Compound  Space group  Theory  Formation energy from the elements [eV per atom]
cubic perovskite CsMgCl3  #221  r2SCAN+rVV10  -2.34
CuCdCl4·4H2O  #2  r2SCAN+rVV10  -1.10
Rb2SiH6  Fm-3m  r²SCAN  -0.26
NaThAu2Ge2  P-3m1  r²SCAN  -0.55
layered LiRhO2  -  r²SCAN  -1.43
NaB2F7  Pnn2  GGA-PBE  -2.89
OH2Cl  #8  r2SCAN+D4  -0.77
ScMgNi2Al4  Amm2  r²SCAN  -0.53